Crystal	System	Theory	Remark	Result
fcc Ir Σ5(001) twist GB with Ti solute	solute in place of Ir, solute density per area 2.71 nm⁻²	PBEsol + spin-orbit coupling + Landauer transport	the same calculation in r2SCAN missed its lab check on pure metals' clean boundaries; may not be converged	solute-induced increase in specific grain boundary resistance 0.151 fΩ m²; specific resistance 0.763 fΩ m²; electron reflection coefficient R (mean) 59.5 %; specific Landauer conductance (per unit area) 0.7796 ×10¹⁵ S/m²
amorphous InZnO_x (In/Zn = 2/1)	Zn atom (bonded to 4 O; to 5 O without the defect; 3.23 Å from the defect) at interstitial H (charge -1; as a hydroxyl; nearest metals Zn at 2.4 Å, Zn at 2.7 Å, Zn at 2.7 Å, In at 2.8 Å and In at 2.9 Å)	HSE06 on r2SCAN geometries	such values missed their lab check; a learned potential made the glass; it may ionize in a larger cell; metals trap two of the electrons, and in HSE06 such forms are almost never as stable as charge +1; includes a lasting rearrangement of the glass	⁶⁷Zn quadrupole coupling constant (C_Q) -17.2 MHz